DFT results

Q: What does DFT-HSE06 give for interstitial S in Si2N2O (space group Cmc21) (in the lowest form on its migration path) (remark: not checked against measurements)?
A: The lowest of the three principal elastic dipole components, charge -2, Fermi level pinned to the VBM (positive = lattice dilation) is 4.7 eV, the elastic dipole tensor, middle principal component, q = -2, EF at VBM, positive if the defect expands the lattice is 14.3 eV and the highest elastic dipole principal value for the defect with charge -2, Fermi level at the top of the valence band (expansion positive) is 24.0 eV.

Q: What does r²SCAN+rVV10 give for an O atom (bonded to C, and to La of the surface; accepting an H bond from O) of intact adsorbed HCOOH on hydroxylated hexagonal La₂O₃(0001) surface at a coverage of 10.0 OH nm⁻² (coverage 0.83 per nm²) (remark: one of several forms of this termination; the surface is metastable, as it has a lower form; at best metastable, as a reacted form is lower; a bond of the surface opens)?
A: The bond distance R(O–C) is 1.29 Å, the adsorbate–surface O–La bond length is 2.60 Å, the accepted H-bond length (H···acceptor, O donor) is 2.07 Å and the height relative to the topmost heavy atom of the surface before adsorption is 0.5 Å.

Task: estimate the PBEsol ΔSCF on r²SCAN geometries result for Te on As's site next to a vacancy of Ga in CuAu-I ordered InGaAs2 (space group P-4m2) (In and Ga in alternate (001) planes (the real alloy is mostly random), charge -2, atom: In with 3 As at 2.62 to 2.63 Å and 1 Te at 2.80 Å, 2.8 Å from the defect) (remark: such values missed their lab check, which had only other elements; one k-point can split like atoms by about 0.3 eV).
Answer: binding-energy shift of the In 3d photoemission peak from its position in the defect-free material -0.24 eV

Q: What does r²SCAN+rVV10 give for the etch step (*O)ZrF3 + HCl(g) → *OH + ZrClF3(g) (HCl breaking the last Zr-O back bond; once the site has reacted with 2 HF; Zr in place of the reacting Si atom; the site also has a dative bond to *OH) on OH-terminated SiO₂(101) (α-cristobalite, single silanols, 4.9 OH nm⁻²) (1.63 nm² cell)?
A: The length of the newly formed O–H bond in the product is 0.98 Å.